DFT results

Calculations on the Ta3Al2(100) surface (P4/mbm) (6.9 Å thick layer) with HSE yield a workfunction of 4.3 eV.
Calculations on the Mn3P(001) surface (Cmcm) (3.4 Å thick layer) with r²SCAN (remark: not the ground state) yield a workfunction of 3.8 eV.
With HISS, we obtain for the (110) surface of Sc3NiZn2 (P4/mmm) (9.1 Å film) a workfunction of 3.8 eV.
With GGA-PBEsol, we obtain for the IrZn2Ge(0001) surface (P63/mmc) (8.2 Å thick layer) a workfunction of 4.0 eV.
With GGA-PBEsol, we obtain for the (11-20) surface of Cr2WMoN4 (P-6m2) (5.6 Å film) (remark: doubtful) a workfunction of 4.4 eV.
Calculations on the CaPtAl4(110) surface (Cmcm) (8.1 Å thick layer) with r²SCAN (remark: doubtful: the cells may differ in a second way, such as a distortion that only some of them made, so their differences needn't come from the stated change) yield a workfunction of 3.7 eV.
Calculations on the Ba2CuN2(100) surface (I4/mmm) (6.0 Å thick layer) with r2SCAN+SOC yield a workfunction of 2.7 eV.
Calculations on a film with its surfaces parallel to the (110) planes of MgY2Ag (≈10 Å thick, Ag → Cd substitution at the outermost Ag sites) with HSE yield a workfunction of 3.8 eV.
Calculations on the Ti2Bi(100) surface (I4/mmm) (6.1 Å thick layer) with HISS yield a workfunction of 3.9 eV.
With HSE12s+SOC, we obtain for the (100) surface of La2Ni2Zn (Immm) (6.5 Å film) a workfunction of 2.7 eV.
With GGA-PBEsol, we obtain for the HfFe2Ge(110) surface (Fm-3m) (8.4 Å thick layer) a workfunction of 4.3 eV.
Calculations on the MnP-type WP(010) surface (Pnma) (8.1 Å thick layer) with HSE yield a workfunction of 4.6 eV.
Calculations on a two-dimensional crystal of NbV3Te8 (R-3m) (1 layer thick) with BEEF-vdW (remark: doubtful: the cells may differ in a second way, such as a distortion that only some of them made, so their differences needn't come from the stated change) yield a workfunction of 4.9 eV.
With HSE, we obtain for a film with its surfaces parallel to the (100) planes of Ta6Nb (around 10 Å thick, {210} surface in the parent cubic setting) a workfunction of 4.2 eV.
Calculations on the Ga5Ge(100) surface (Cmmm) (11.7 Å thick layer) with GGA-PBEsol yield a workfunction of 4.3 eV.
With vdW-DF3-opt1, we obtain for the WRu2Zn(110) surface (Fm-3m) (6.4 Å thick layer) a workfunction of 5.0 eV.
With GGA-PBEsol, we obtain for a film with its surfaces parallel to the (010) planes of SrCaGa2 (≈8-Å-thick layer, indices in the ordered crystal's lattice basis) a workfunction of 2.8 eV.
With rVV10, we obtain for the (110) surface of TiNbSi4 (C2/m) (10.2 Å film) a workfunction of 3.8 eV.
With GGA-PBEsol, we obtain for the TiW8(110) surface (I4/mmm) (13.4 Å thick layer) a workfunction of 4.9 eV.
Calculations on a (10-10) film of RuB (about 12 Å thick, with P for the outermost B) with r²SCAN yield a workfunction of 5.2 eV.
Calculations on a film with its surfaces parallel to the (001) planes of Sc2TaNbGe2 (≈15 Å thick, Sc → Ti substitution at the outermost Sc sites) with optB86b-vdW yield a workfunction of 3.8 eV.
With r2SCAN+SOC, we obtain for the (10-10) surface of Zr3Pt2AuAl3 (P-62m) (11.8 Å film) a workfunction of 3.7 eV.
With DFT-LDA, we obtain for the Ca2Pd3Sb(10-10) surface (P63/mmc) (14.5 Å thick layer) a workfunction of 2.6 eV.
Calculations on the (110) surface of Sc2RuSn (P4/mmm) (4.5 Å film) with GGA-PBEsol yield a workfunction of 3.8 eV.